r²SCAN+rVV10 with HSE06 band edges predicts that the P_In defect in As1 In1 (remark: a further charge may be stable; this method missed its lab check) has a most positive thermodynamically stable charge state of 2 e and a lower limit of the stable charge states of 1 e.